We ran r²SCAN+rVV10 on an SnS-type monolayer of SnS (at +4% strain along the armchair axis with the other axis held, uniform polarization reversal at fixed lattice, s is the path length over all atoms) (remark: not checked against measurements) and found that its ΔE at s = 0.16 Å relative to the starting configuration is 33.0 meV per 4-atom cell, its ΔE at s = 0.35 Å relative to the starting configuration is 117.6 meV per 4-atom cell, its ΔE at s = 0.56 Å relative to the starting configuration is 171.1 meV per 4-atom cell, its ΔE at s = 0.8 Å relative to the starting configuration is 125.4 meV per 4-atom cell and its ΔE at s = 1.01 Å relative to the starting configuration is 103.1 meV per 4-atom cell.